First-principles data

Q: What does r²SCAN+rVV10 give for polar orthorhombic (Pca21) ZrO<sub>2</sub> with La on 6.25% of the cation sites and Ta on 6.25% of the cation sites ((001) epitaxial film, -2% biaxial strain, alloy modeled by one Zr<sub>28</sub>La<sub>2</sub>Ta<sub>2</sub>O<sub>64</sub> SQS)?
A: The ⟨Z*⟩ of La is 4.39 e, the ⟨Z*⟩ of Zr is 5.40 e, the ⟨Z*⟩ of Ta is 6.31 e and the ⟨Z*⟩ of O is -2.69 e.

Q: What does rev-vdW-DF2 give for Cu substituting for one Ru atom at a depth of 4.2 Å in Al/Ru-terminated RuAl(110) (remark: this method missed its lab check on pure metals)?
A: The Cu-for-Ru substitution energy vs. solid copper and ruthenium is 0.33 eV.

Task: estimate the rev-vdW-DF2 result for Ru(0001) with adsorbed CH<sub>3</sub>C(CH)C(CH<sub>2</sub>)(CH<sub>3</sub>)O.
Answer: d(C_ads–Ru_surf), shortest 2.05 angstrom, d(H_ads–Ru_surf), shortest 1.88 angstrom, d(O_ads–Ru_surf), shortest 2.07 angstrom, intramolecular C–H bond length of the adsorbed species 1.19 angstrom, longest C-C bond length in the adsorbate 1.54 angstrom and intramolecular C–O bond length of the adsorbed species 1.50 angstrom

Task: estimate the transition-state theory with Eckart tunneling on PW6B95-D3(BJ)//ωB97X-D3(BJ) result for the gas-phase reaction MoO2Br2 + C6H5OH → MoO(OC6H5)(OH)Br2 (second reactant: a molecular model of a phenolic hydroxyl; surface modeled: an oxidised carbon mask, or a resist) (remark: not checked against measurements).
Answer: log10 of the high-pressure-limit rate constant (cm³ molecule⁻¹ s⁻¹) at 100 °C -25.1, log10 of the high-pressure-limit rate constant (cm³ molecule⁻¹ s⁻¹) at 200 °C -23.2, log10 of the high-pressure-limit rate constant (cm³ molecule⁻¹ s⁻¹) at 300 °C -21.9 and log10 of the high-pressure-limit rate constant (cm³ molecule⁻¹ s⁻¹) at 400 °C -21.0

Task: estimate the HSE06 on r²SCAN geometries result for an O atom (bonded to 4 In; 3.09 Å from the defect) at interstitial H (charge -1; as H on metal; nearest metals Ga at 1.7 Å, In at 1.7 Å, Ga at 2.6 Å, In at 2.9 Å and In at 3.4 Å) in amorphous indium-gallium oxide (3:1 In:Ga) (remark: such values missed their lab check; a learned potential made the glass; usually not the lowest form at this charge; includes a lasting rearrangement of the glass).
Answer: nuclear quadrupole coupling constant C_Q of ¹⁷O -2.87 MHz

Task: estimate the r²SCAN+rVV10 result for a free-standing (101) slab of polar orthorhombic (Pca21) ZrO<sub>2</sub> with 8 cation layers (polarization axis c, +1.5% applied biaxial strain, 1 OH⁻ bound to the positively poled surface and as many H⁺ to the negatively poled one per 38 Å² cell) (remark: not checked against measurements).
Answer: layer-resolved ECoN, cation layer 7 from the positive (P+) polar surface 6.4 and layer-resolved ECoN, cation layer 8 from the positive (P+) polar surface 4.9

Task: estimate the PBEsol ΔSCF on r²SCAN+rVV10 geometries result for an F atom (bonded to W, and to Zn of the surface) of intact adsorbed WF6 on clean amorphous InGaZnO<sub>4</sub> surface (θ = 0.86 nm⁻²) (remark: its lab check passed, but had no case like this; one small patch, and a learned potential made the glass; partly dissociated, with a bond stretched by over 18%; a bond of the surface opens).
Answer: F 1s core ionization energy (relative to the vacuum level of the surface with no adsorbate, calibrated using one experimental peak) 691.17 eV

Q: What does rev-vdW-DF2//r²SCAN+rVV10 give for an inhibitor layer of butanethiol (bound by BuSH + NH2* → C4H9S* + NH3) on amorphous Si2N2O with 1.7 NH2, 3.4 OH and 3.4 NH per nm² (1.18 nm² cell) (remark: r2SCAN+rVV10 missed its lab check on layers' densities and losses; another form might fill its gaps; one patch of a glass that a learned potential made; the slab has a lower form; this layer may not form)?
A: The saturation coverage, until sites run out or further molecules gain over 0.6 eV less than the first is 1.7 molecules per nm².